When trigonal S2Se2Te2Zr3 [P3m1, no. 156] is calculated with rVV10, the elastic tensor component C33 is 42.18 GPa, the elastic tensor component C44 is 10.29 GPa and the Voigt-Reuss-Hill Poisson ratio ν_VRH is 0.253. When rhombohedral ordered Mg0.5Cd0.5O [R3m, no. 160] is calculated with WC, the theoretical min. direct gap is 0.708 eV. When rhombohedral Hf2MnV3 [R-3m, no. 166] is calculated with DFT-r2SCAN (remark: without LO-TO splitting), the maximum zone-center phonon frequency (no LO-TO splitting) is 318 1/cm. We ran DFT-HSE06 on Ba2CuO2F [R-3m] and found that its atomic volume is 21.8 A^3/atom. We ran optPBE-vdW on Hf2VW [Fm-3m] (on the lattice of Nb2VW) and found that its net magnetization is 0.56 μB per atom. When cubic MgTe [F-43m, no. 216] (uniaxial strain ∥ [001]: +2%) is calculated with DFT-PBEsol, the strain energy per atom is 0.841 meV/atom and the uniaxial normal stress (compression negative) is 0.424 GPa. When monoclinic I2Se2Ti [C2/m, no. 12] is calculated with r²SCAN+D3(BJ), the atomic volume is 30.2 A^3/atom. When cubic AsRhTi [F-43m, no. 216] (uniaxial strain ∥ [111]: -1%) is calculated with DFT-PBEsol, the strain energy per atom is 1.050 meV/atom and the uniaxial normal stress (compression negative) is -2.035 GPa.